When an O atom (bonded to 3 In and 1 Zn; 2.79 Å from the defect) at an O vacancy holding one H (charge +1; as H on metal; the missing O was bonded to 3 In; nearest metals In at 1.9 Å, In at 2.3 Å, In at 2.6 Å, Zn at 3.3 Å and Zn at 3.3 Å) in a-InZnO (In:Zn = 1:1) is calculated with r2SCAN meta-GGA (remark: such values missed their lab check; a learned potential made the glass; includes a lasting rearrangement of the glass), the nuclear quadrupole coupling constant C_Q of ¹⁷O is -1.92 MHz and the electric field gradient asymmetry parameter is 0.79.